Hf<sub>2</sub>SnS<sub>3</sub>Se<sub>3</sub> in P3m1, no. 156, under biaxial strain of -3% in the (0001) plane by B3LYP+SOC => calculated band gap 0.68 eV
TiVPd<sub>2</sub>Si<sub>4</sub> in P4/mmm, no. 123 by N12 => volume 13.5 Å³ per atom